unsupported 8-cation-layer Hf0.5Zr0.5O2 (100) slab cleaved from the tetragonal P42/nmc phase, indexed on a 3.6 × 3.6 × 5.2 Å cell, Hf and Zr in alternate planes, with 5 H2O taken up on each face per 37 Å² cell
functional: r2SCAN+rVV10
remark: not checked against measurements; it may have no barrier to the lower form; only metastable
diagonal component of the surface stress tensor perpendicular to the 5.18 Å lattice vector (tension taken as positive): -1.88 N/m
absolute in-plane shear surface stress parallel to the 5.18 Å cell edge: 0.40 N/m